Simulation summary

hexagonal-diamond germanium in P6_3/mmc, (10-11) face, 14.0 Å thick hydrogen-passivated film
functional: LDA
remark: doubtful: it includes the strain energy of another functional's geometry
E_surf with the bulk solid and H2 molecules as reference states: 0.208 J/m^2

4H-silicon carbide in P6_3mc, (10-10) face, 5.4 Å thick hydrogen-passivated film
functional: PBE
E_surf with the bulk solid and H2 molecules as reference states: -0.094 J/m^2

zinc blende Si0.5Ge0.5, (1 1 0) face, 4.0 Å thick hydrogen-passivated film
functional: LDA
remark: doubtful: it includes the strain energy of another functional's geometry
E_surf with the bulk solid and H2 molecules as reference states: 0.180 J/m^2

SnGe2 in C2/m, (1 0 0) face, 12.6 Å thick hydrogen-passivated film
functional: PBE+D3(BJ)
remark: doubtful: it includes the strain energy of another functional's geometry
E_surf with the bulk solid and H2 molecules as reference states: 0.628 J/m^2

silicon, (1 1 1) face, 6.3 Å thick hydrogen-passivated film
functional: LDA
remark: doubtful: it includes the strain energy of another functional's geometry
E_surf with the bulk solid and H2 molecules as reference states: 0.100 J/m^2

SnGe in F-43m, (110) surface, 10.8 Å film, hydrogen-capped
functional: PBEsol
E_surf with the bulk solid and H2 molecules as reference states: 0.437 J/m^2

C in Fd-3m, (111) surface, 8.2 Å film, hydrogen-capped
functional: PET-OMat-S (machine-learned potential)
E_surf with the bulk solid and H2 molecules as reference states: -1.006 J/m^2

Sn3Ge2Si in P3m1, (11-20) face, 4.3 Å thick hydrogen-passivated film
functional: PBE
E_surf with the bulk solid and H2 molecules as reference states: 0.274 J/m^2

SiSn in Pmma, (001) surface, 6.0 Å film, hydrogen-capped
functional: MACE-MPA-0 (machine-learned potential)
E_surf with the bulk solid and H2 molecules as reference states: 0.884 J/m^2

ordered Si0.5Ge0.25Sn0.25 in R3m, (11-20) face, 8.2 Å thick hydrogen-passivated film
functional: PBEsol
remark: doubtful: it includes the strain energy of another functional's geometry
E_surf with the bulk solid and H2 molecules as reference states: 0.144 J/m^2

ordered Ge0.25Si0.75 in Pmn2_1, (1 0 0) face, 11.6 Å thick hydrogen-passivated film
functional: PBEsol
E_surf with the bulk solid and H2 molecules as reference states: 0.217 J/m^2

Si3GeSn2 in Cm, (0 1 0) face, 4.1 Å thick hydrogen-passivated film
functional: PET-OMAD-S (machine-learned potential)
E_surf with the bulk solid and H2 molecules as reference states: 0.234 J/m^2

SnSi2Ge3 in I-4m2, (1 0 0) face, 6.1 Å thick hydrogen-passivated film
functional: PET-OMat-S (machine-learned potential)
E_surf with the bulk solid and H2 molecules as reference states: 0.183 J/m^2

ordered Ge0.75Sn0.25 in P-3m1, (10-10) face, 7.2 Å thick hydrogen-passivated film
functional: PBE+D3(BJ)
remark: doubtful: it includes the strain energy of another functional's geometry
E_surf with the bulk solid and H2 molecules as reference states: 0.485 J/m^2

α-tin in Fd-3m, (1 1 1) face, 11.5 Å thick hydrogen-passivated film
functional: SevenNet-0 (machine-learned potential)
E_surf with the bulk solid and H2 molecules as reference states: 0.297 J/m^2

ordered Ge0.75Si0.25 in R3m, (11-20) face, 9.9 Å thick hydrogen-passivated film
functional: r2SCAN
E_surf with the bulk solid and H2 molecules as reference states: 0.292 J/m^2